DFT results

Q: What does r2SCAN give for Sc8Ru5Si3 [Pm-3m]?
A: The ρ is 5.89 g/cm3, the atomization energy per atom is 5.49 eV atom⁻¹ and the N(E_F) is 0.49 per eV per atom.

Task: estimate the r²SCANh result for Ba1 Li1 Nb1 Se4 [I4̄].
Answer: ΔE_f -1.5 eV atom⁻¹

Q: What does r2SCAN give for F1 N1 Zn2 [I4₁/amd]?
A: The ρ is 6.17 g/cm3 and the atomization energy per atom is 3.10 eV atom⁻¹.

Task: estimate the PBE result for LiBe2AlS4 [Pmn21].
Answer: ρ 2.20 g/cm3, formation energy ΔE_cp relative to the most competing phases 44 meV per atom and atomization energy per atom 4.23 eV atom⁻¹

Q: What does PBE give for Li2Y3Mn2Te8 [P-3m1]?
A: The ΔE_f is -0.9 eV atom⁻¹.

Task: estimate the r2SCAN result for B2 Be2 W1 [I4/mmm].
Answer: bulk modulus B 252 GPa

Q: What does r2SCAN give for Br6 Cs2 In1 Sc1 [Fm3̄m]?
A: The ΔE_f is -1.8 eV atom⁻¹.

Task: estimate the PBE result for N5 P3 [Imm2].
Answer: ΔE_f -0.1 eV atom⁻¹
Measurements on N5 P3 (phase not stated) find a formation enthalpy of -298 kJ/mol.